Simulation summary

Task: estimate the PBEsol result for Ta substituting for Cu at the Σ5 (210)[001] symmetric tilt grain boundary in fcc Cu (one Ta atom per 0.14 nm² of boundary, pulled along its normal at 0 K with the lateral lattice held, 30-site bicrystal 3.6 Å across at its narrowest with boundaries 12 Å apart, strain counted from the clean bicrystal's length, tension positive).
Answer: axial stress at an applied strain of 18% 20.6 GPa, axial stress at an applied strain of 21% 21.7 GPa, axial stress at an applied strain of 24% 22.3 GPa, axial stress at an applied strain of 27% 22.7 GPa and axial stress at an applied strain of 30% 23.0 GPa

Task: estimate the r2SCAN result for substitutional gallium at the Σ7 (321)[-111] symmetric tilt grain boundary of fcc Al (1 Ga/(0.30 nm² GB), tension ⊥ GB, T = 0 K, fixed lateral cell, 52-site bicrystal, min. width 4.9 Å, GB–GB distance 14 Å, ε vs. clean bicrystal length, tension > 0).
Answer: axial stress at an applied strain of 18% 8.9 GPa, axial stress at an applied strain of 18.75% 9.1 GPa, axial stress at an applied strain of 19.5% 6.5 GPa, axial stress at an applied strain of 21% 6.8 GPa and axial stress at an applied strain of 24% 7.7 GPa